DFT results

otherwise clean GaN(10-10) at ε∥ = −1.5%, reaction H* + H* → H2(g) (recombinative desorption) at two bonded surface atoms (Ga-H and N-H), surface cell area 1.28 nm² by transition-state theory on ωB97M-V//r²SCAN+rVV10 (remark: r2SCAN+rVV10 missed its lab check on barriers) → log10(k/s⁻¹) at 700 °C -0.1, log10(k/s⁻¹) at 900 °C 2.2, log10(k/s⁻¹) at 1100 °C 3.9
ZnF2(110), ligand transfer F* + NbCl5 → Cl* + NbFCl4, which hands Cl to a top Zn atom (originally bonded to 5 F), 1.65 nm² cell by transition-state theory on HSE06-D3(BJ)//r²SCAN+rVV10 (remark: r2SCAN+rVV10 missed its lab check on barriers; a higher saddle may lie on the way; a lower path may exist; the products lie above the transition state; the saddle may be that of another motion) → log10(k/s⁻¹) from the adsorbed state at 150 °C 5.0, log10(k/s⁻¹) from the adsorbed state at 250 °C 6.5, log10(k/s⁻¹) from the adsorbed state at 350 °C 7.5